Computed values

According to r2SCAN, KAlF4 (potassium tetrafluoroaluminate) [Amm2, no. 38] has a maximum thickness-extensional electromechanical coupling coefficient k_t² of 2.3 % and a maximum longitudinal piezoelectric stress coefficient e of 0.34 C m⁻².

According to r2SCAN, CaMg2Ga2N4 [Cm, no. 8] has a maximum thickness-extensional electromechanical coupling coefficient k_t² of 3.1 %, a highest effective piezoelectric coefficient d_33 along any direction of 9.1 pC/N, a highest longitudinal piezoelectric stress constant of 0.94 C m⁻², a max. g_33 over all orientations of 59.4 mV m/N, a d_h of 2.5 pC/N and a largest shear piezoelectric strain coefficient in any orientation of 21.6 pC/N.

At the r2SCAN level, Ca4BiSbO [I4mm, no. 107] shows a maximum thickness-extensional electromechanical coupling coefficient k_t² of 17.5 %, a highest effective piezoelectric coefficient d_33 along any direction of 30.3 pC/N, a highest longitudinal piezoelectric stress constant of 1.62 C m⁻², a max. g_33 over all orientations of 125.1 mV m/N, a d_h of 18.0 pC/N and a largest shear piezoelectric strain coefficient in any orientation of 28.1 pC/N.

According to r2SCAN, BaMg2S3 [Cc, no. 9] has a maximum thickness-extensional electromechanical coupling coefficient k_t² of 2.6 %, a d_33,max of 32.6 pC/N, a maximum longitudinal piezoelectric stress coefficient e of 0.48 C m⁻², a max. g_33 over all orientations of 330.8 mV m/N, a d_h of 7.5 pC/N and a largest shear piezoelectric strain coefficient in any orientation of 46.4 pC/N.